gaseous AuCl(CNMe)⁺ (doublet, cation of: chloro(methyl isocyanide)gold) was studied in ωB97X-D3(BJ), where its Au partial atomic charge (Hirshfeld) equals 0.42 e, its Cl partial atomic charge (Hirshfeld) equals 0.20 e, its Hirshfeld charge on the methyl isocyanide ligand equals 0.38 e, its Hirshfeld spin population on the Au atom equals 0.21, its Hirshfeld spin population on the Cl atom equals 0.77 and its Hirshfeld spin population on the methyl isocyanide ligand equals 0.02.